DFT results

Q: What does r2SCAN with HSE06 band edges give for substitutional N on the O site in alpha-quartz SiO2 (defect formation energy minimized over growth conditions)?
A: The defect formation energy at the valence band maximum (q = +1) is 1.14 eV, the defect formation energy at the valence band maximum (q = 0) is 2.52 eV and the defect formation energy at the valence band maximum (q = -1) is 6.31 eV.

Q: What does r2SCAN with HSE06 band edges give for Zn vacancy in ZnPt3O6 in Cmmm (in equilibrium with the phases into which the crystal would decompose) (remark: further charges may be stable)?
A: The defect formation energy at the valence band maximum (q = 0) is 2.14 eV, the defect formation energy at the valence band maximum (q = -1) is 2.19 eV and the defect formation energy at the valence band maximum (q = -2) is 2.38 eV.

Task: estimate the r2SCAN with HSE06 band edges result for substitutional Li on the Zn site in ordered Cd0.5Zn0.5S in Pmc2_1 (defect formation energy minimized over growth conditions).
Answer: defect formation energy at the valence band maximum (q = +1) 1.25 eV, defect formation energy at the valence band maximum (q = 0) 1.29 eV and defect formation energy at the valence band maximum (q = -1) 1.42 eV

Q: What does r2SCAN with HSE06 band edges give for an O antisite on the Sb site in Sr3SbBO3 in P6_3/mmc (defect formation energy minimized over growth conditions)?
A: The defect formation energy at the valence band maximum (q = +1) is 1.26 eV, the defect formation energy at the valence band maximum (q = 0) is 2.69 eV, the defect formation energy at the valence band maximum (q = -1) is 4.98 eV and the defect formation energy at the valence band maximum (q = -2) is 8.04 eV.